Simulation summary

Q: What does SCAN give for B2 ZnY (space group Pm-3m, no. 221)?
A: The density of states within about 0.4 eV of the Fermi level is 0.795 states/eV per atom.

Q: What does r²SCAN-L give for Pt2LaMg2 (space group P4/mmm, no. 123)?
A: The density of states within about 0.4 eV of the Fermi level is 0.539 states/eV per atom.

Task: estimate the r²SCAN+SOC result for PdPtRhNb (space group I-4m2, no. 119).
Answer: density of states within about 0.4 eV of the Fermi level 0.636 states/eV per atom

Q: What does HSEsol give for Sc4TiAl3 (space group P4/mmm)?
A: The density of states within about 0.4 eV of the Fermi level is 0.377 states/eV per atom, the spin polarisation near the Fermi level is -5.18 % and the largest spin moment on one atom is 1.973 μB.

Task: estimate the HSEsol result for the neutral Cu vacancy (next to 4 Cu and 6 Sn) in Sn4Cu5Au (space group P1, no. 1) (30-atom cell).
Answer: density of states within about 0.4 eV of the Fermi level 0.275 states/eV per atom

Q: What does r2SCAN give for neutral interstitial Al in Al6Pd4Ca (space group P-6m2, no. 187) (33-atom cell)?
A: The density of states within about 0.4 eV of the Fermi level is 0.301 states/eV per atom.

Q: What does r2SCAN give for a Cu substitutional on Pd in Ni4PdCo3 (space group Pmm2, no. 25) (1 in 4)?
A: The density of states within about 0.4 eV of the Fermi level is 0.973 states/eV per atom, the spin polarisation near the Fermi level is -72.20 %, the net spin moment of the cell is 35.1 μB and the largest spin moment on one atom is 2.038 μB.

Q: What does HSEsol give for the neutral vanadium vacancy (9-fold site) in V3Te2 (space group I4/mmm, no. 139) (25-atom cell)?
A: The density of states within about 0.4 eV of the Fermi level is 0.518 states/eV per atom.

Q: What does SOGGA give for a P substitutional on C in TiHf4C2N3 (space group Immm, no. 71) (1 in 6)?
A: The density of states within about 0.4 eV of the Fermi level is 0.329 states/eV per atom.

Task: estimate the HSE06 result for an Au substitutional on Mg in magnesium plumbide (space group Fm-3m, no. 225) (1 in 16).
Answer: density of states within about 0.4 eV of the Fermi level 0.138 states/eV per atom

Q: What does r²SCAN+SOC give for Pd4ScLa2Sb3 (space group C222, no. 21)?
A: The density of states within about 0.4 eV of the Fermi level is 0.490 states/eV per atom.

Task: estimate the r2SCAN result for the neutral P vacancy in Pd4YP2 (space group P42/mnm, no. 136) (28-atom cell).
Answer: density of states within about 0.4 eV of the Fermi level 0.544 states/eV per atom